First-principles data

formula  symmetry  system  theory  result
ordered ZrTa0.5Nb0.5O4F  P2  +2.25% (001) biaxial strain  HSE06  distance from Zr to its farthest first-shell neighbor 2.372 angstrom; lattice strain perpendicular to the (001) planes -1.599 %
Cl2I4Rb2Zr  C2/m  +1.5% (001) biaxial strain  HSE06  distance from Zr to its farthest first-shell neighbor 2.440 angstrom; lattice strain perpendicular to the (001) planes 0.003 %
Br2Se2Zr  C2/m  -3.6% (001) biaxial strain  HSE06+D3  distance from Zr to its farthest first-shell neighbor 2.781 angstrom
HfZrTiS6  Cm  -2.4% uniaxial strain along [010]  r²SCAN+D3(BJ)  distance from Zr to its farthest first-shell neighbor 2.585 angstrom; average transverse strain 0.421 %
monoclinic O2Zr  P2_1/c  under uniaxial strain of -2.4% in the [010] direction  r2SCAN  distance from Zr to its farthest first-shell neighbor 2.279 angstrom; average transverse strain 1.045 %
Zr4RuCu  Cmmm  +1% biaxial strain in the (100) plane  r2SCAN  distance from Zr to its farthest first-shell neighbor 3.317 angstrom; lattice strain perpendicular to the (100) planes -0.971 %
S2Se4TiZr2  C2/m  +0.75% (010) biaxial strain  rVV10  distance from Zr to its farthest first-shell neighbor 2.721 angstrom; lattice strain perpendicular to the (010) planes -0.240 %
Al2Ir6Zn3Zr  Immm  -  r2SCAN  distance from Zr to its farthest first-shell neighbor 3.056 angstrom
Ni5Zr  Cmmm  under uniaxial strain of +0.8% in the [010] direction  r2SCAN  distance from Zr to its farthest first-shell neighbor 2.638 angstrom; average transverse strain -0.309 %